Calculated properties

ordered Zr0.5Hf0.5O2 (001) in No. 13, 7.9 Å slab
functional: HSE06@PBE
computed direct band gap: 5.436 eV